## Br$_{4}$I$_{2}$Na$_{3}$Sc (C2/c)
r²SCAN+rVV10 results
net magnetic moment: 0.00 μB/atom